Calculations on Sr$_3$Cu$_4$Al$_2$ in C2/m with DFT-r2SCAN yield a lightness (L*) of 85, a redness (a*) of -2, a yellowness (b*) of 6 and a chroma (C*$_{ab}$) of 6.

Calculations on Y$_3$Cu$_2$Ga in P4/mmm with DFT-r2SCAN yield a lightness (L*) of 76, a redness (a*) of 0.00, a yellowness (b*) of 7 and a chroma (C*$_{ab}$) of 7.

Calculations on TiPd$_3$Sn in Cmcm with DFT-r2SCAN yield a lightness (L*) of 76, a redness (a*) of 2, a yellowness (b*) of -2 and a chroma (C*$_{ab}$) of 3.

With DFT-r2SCAN, we obtain for RhInGa$_2$ in Cmcm a lightness (L*) of 77, a redness (a*) of 3, a yellowness (b*) of -2 and a chroma (C*$_{ab}$) of 3.

With DFT-r2SCAN, we obtain for ScAuGa in P-6m2 a lightness (L*) of 77, a redness (a*) of 0.00, a yellowness (b*) of 11 and a chroma (C*$_{ab}$) of 11.

With r²SCAN+rVV10, we obtain for La$_4$ThP$_5$ in I4/m a lightness (L*) of 64, a redness (a*) of 1, a yellowness (b*) of 2 and a chroma (C*$_{ab}$) of 3.

With DFT-r2SCAN, we obtain for full-Heusler Ru$_2$TaAl a lightness (L*) of 77, a redness (a*) of 0.00, a yellowness (b*) of -1 and a chroma (C*$_{ab}$) of 1.

With DFT-r2SCAN, we obtain for Y$_2$Sn in Pnma a lightness (L*) of 75, a redness (a*) of 2, a yellowness (b*) of 2 and a chroma (C*$_{ab}$) of 3.

With DFT-r2SCAN, we obtain for Ca2ZnP in Amm2 a lightness (L*) of 70, a redness (a*) of -8, a yellowness (b*) of 3 and a chroma (C*$_{ab}$) of 8.

With r²SCAN+rVV10, we obtain for Ba$_8$Bi$_4$O$_3$ in I4/mmm a lightness (L*) of 58, a redness (a*) of -7, a yellowness (b*) of -2 and a chroma (C*$_{ab}$) of 7.

Calculations on Sr$_3$Au$_2$P$_4$ in C2/m with DFT-r2SCAN yield a lightness (L*) of 68, a redness (a*) of 2, a yellowness (b*) of 2 and a chroma (C*$_{ab}$) of 3.

Calculations on RhPdGe$_2$ in Pmn2$_1$ with DFT-r2SCAN yield a lightness (L*) of 77, a redness (a*) of -1, a yellowness (b*) of 0.00 and a chroma (C*$_{ab}$) of 1.

Calculations on B2 TiPt in Pm-3m with DFT-r2SCAN yield a lightness (L*) of 64, a redness (a*) of 12, a yellowness (b*) of 0.00 and a chroma (C*$_{ab}$) of 12.

Calculations on Y2CuAuAl6 in P4mm with DFT-r2SCAN yield a lightness (L*) of 81, a redness (a*) of 0.00, a yellowness (b*) of 2 and a chroma (C*$_{ab}$) of 2.

Calculations on BaIr$_4$Sn$_6$ in I-42m with DFT-r2SCAN yield a lightness (L*) of 76, a redness (a*) of -1, a yellowness (b*) of 0.00 and a chroma (C*$_{ab}$) of 1.

Calculations on ordered RhGe$_{0.5}$Si$_{0.5}$ in P2$_1$/m with DFT-r2SCAN yield a lightness (L*) of 75, a redness (a*) of -1, a yellowness (b*) of -2 and a chroma (C*$_{ab}$) of 3.